compound & symmetry & functional & result \\
\hline
Pd6Mg2BP & P-1 & r²SCAN & states at the Fermi level 0.35 per eV per atom \\
Fe4WTi & F-43m & r²SCAN & energy of formation 0.02 eV/atom \\
Cs5TlBr6 & C2/m & r2SCAN shifted to the HSE06 gap with spin–orbit coupling & onset of direct absorption at 1 per μm 4.75 eV; theoretical onset above band gap 0.00 eV; onset of direct absorption at 10 per μm 4.75 eV; direct absorption at 589 nm 0.00 per μm; efficiency of an ideal solar cell 0.5 μm thick by direct absorption 0.0 % \\
PtIr2Ni & Pmm2 & r2SCAN with spin–orbit coupling & magnetic anisotropy constant 0.78 MJ/m³; magnetic anisotropy energy 0.27 meV per magnetic atom; spin magnetisation 0.17 T \\
Pt2Ru3V3 & Pmmm & r²SCAN & elastic constant (C44) 213 GPa; elastic constant (C55) 160 GPa; elastic constant (C66) 174 GPa \\
BiCd2KCsSb & P3m1 & r2SCAN+rVV10 & sunlight absorbed by an opaque piece 65 %; daylight through a 10 nm film 36 %; width of hyperbolic range 0.00 eV; mean interband ε2 from 800 to 2500 nm 5.7 \\
In3ZnPt2La3 & P-62m & r²SCAN & resistivity times mean free path along worst axis 43.8 ×10⁻¹⁶ Ω m² \\
CoNi6Pd & P4/mmm & r²SCAN & magnetisation 0.87 T; spin polarisation at Fermi level -70 % \\
Rb3Ce3MgSe8 & R-3m & r2SCAN+rVV10 & field gradient Vzz (Rb) -4.95 ×10²¹ V/m²; field gradient's asymmetry (Rb) 0.51; quadrupole coupling size (Rb) 16.0 MHz; highest NQR line (Rb) 8.33 MHz; field gradient Vzz (Mg) 0.10 ×10²¹ V/m²; field gradient's asymmetry (Mg) 0.00 \\
TlCuSeO5H & P21/m & r²SCAN & theoretical gap slope with log volume 0.59 eV; theoretical least direct gap slope with log volume 0.69 eV; log moment slope with log volume 0.00 \\
Ti9O2N4 & P-3c1 & r²SCAN & mean Bader basin volume (Ti) 11.3 Å³; mean Bader basin volume (O) 9.9 Å³; mean Bader basin volume (N) 11.3 Å³ \\
Pd7Sr3Si2 & R-3m & r²SCAN & mean Bader basin volume (Sr) 18.5 Å³; mean Bader basin volume (Pd) 21.8 Å³; mean Bader basin volume (Si) 11.7 Å³ \\
GaMg3 & Pm-3m & r²SCAN & colour CIELAB (L*) 92; colour CIELAB (a*) 2; colour CIELAB (b*) 1; colour CIELAB (C*) 2 \\
GdAt2Br & C2/m & r2SCAN+rVV10 & mean spins with what they induce (Gd) 7 μB \\
TiLi2Cs2S4 & P42/mcm & r2SCAN+rVV10 & electron density of states mass 1.8 m_e; effective density of conduction states at 300 K 5.9e+19 per cm³; distance to the next conduction band 0.00 eV; hole mass 1.5 m_e; hole density of states mass 2.3 m_e; effective density of valence states at 300 K 8.8e+19 per cm³ \\
Bi3Ni2 & R-3c & r²SCAN & elastic constant (C11) 127 GPa; elastic constant (C12) 61.6 GPa; elastic constant (C13) 63.9 GPa; elastic constant (C33) 116 GPa; elastic constant (C44) 41.5 GPa; elastic constant (C14) -2.4 GPa \\
NiYSi & Pnma & r²SCAN & interband ε2 (3 eV) 12; interband ε2 (5 eV) 8.6 \\
YScWO6 & P-31c & r²SCAN & field gradient Vzz (W) 6.86 ×10²¹ V/m²; field gradient's asymmetry (W) 0.00; field gradient Vzz (O) 1.39 ×10²¹ V/m²; field gradient's asymmetry (O) 0.86; quadrupole coupling size (O) 0.860 MHz; highest NQR line (O) 0.233 MHz \\
Ga2BaGeSe6 & C2/c & r2SCAN+rVV10 & energy of formation -0.89 eV/atom \\
In8Mg4Ba & I4/mmm & r²SCAN & field gradient Vzz (Ba) 1.80 ×10²¹ V/m²; field gradient's asymmetry (Ba) 0.00; quadrupole coupling size (Ba) 10.3 MHz; highest NQR line (Ba) 5.13 MHz; field gradient Vzz (Mg) -0.28 ×10²¹ V/m²; field gradient's asymmetry (Mg) 0.27 \\
Pb3Zr5Sb & P63/mcm & r²SCAN & permittivity at 633 nm (ε1) 1.9; permittivity at 633 nm (ε2) 18 \\
Cu2Pd7 & C2/m & r²SCAN & elastic constant (C11) 218 GPa; elastic constant (C12) 165 GPa; elastic constant (C13) 161 GPa; elastic constant (C22) 213 GPa; elastic constant (C23) 158 GPa; elastic constant (C33) 214 GPa \\
CuC3N3H4Br & P-1 & r2SCAN+rVV10 & quadrupole coupling size (Br) 86.9 MHz; highest NQR line (Br) 45.1 MHz \\
Ga8PdMg2 & P4/mmm & r²SCAN & nearest neighbours (Pd–Ga) 2.56 Å; nearest neighbours (Ga–Ga) 2.81 Å; nearest neighbours (Mg–Ga) 2.91 Å \\
InCuPdBa & R3m & r²SCAN & states at the Fermi level per eV per atom of its element (Ba 5d) 0.55; states at the Fermi level per eV per atom of its element (Pd 4d) 0.25; states at the Fermi level per eV per atom of its element (Cu 3d) 0.11; states at the Fermi level per eV per atom of its element (In 5s) 0.050; states at the Fermi level per eV per atom of its element (In 5p) 0.97 \\
Nb5Rh6Pd & Immm & r²SCAN & nearest neighbours (Nb–Rh) 2.71 Å; nearest neighbours (Rh–Pd) 2.75 Å; nearest neighbours (Nb–Nb) 2.76 Å \\
Pd3Sc2Si & P63/mmc & r²SCAN & wavelength (dip in reflectance) 520 nm; reflectance (dip in reflectance) 50 % \\
BeHgTe2 & Pna21 & HSE06 & theoretical band gap 1.89 eV \\
ZnAgBaF7 & P21/c & r²SCAN & electrons per atom (filled shells, F 2p) 5.7; band centre from the valence band top (filled shells, F 2p) -2.47 eV \\
Ga4Ru5Sc & P4/mmm & r²SCAN & electrons per atom (filled shells, Sc 3d) 1.8; band centre from the Fermi level (filled shells, Sc 3d) -1.89 eV; electrons per atom (filled shells, Ru 4d) 7.5; band centre from the Fermi level (filled shells, Ru 4d) -1.97 eV; electrons per atom (filled shells, Ga 4s) 1.0; band centre from the Fermi level (filled shells, Ga 4s) -7.34 eV \\
C21H30AgF6Sb & R3 & r2SCAN with spin–orbit coupling & valence spin splitting 8 meV; conduction spin splitting 0.00 meV \\
Cs2BiSb2 & Fmmm & r2SCAN+rVV10 & hole mass (along b) 0.35 m_e; hole mass (along a) 0.56 m_e; hole mass (along c) 0.79 m_e \\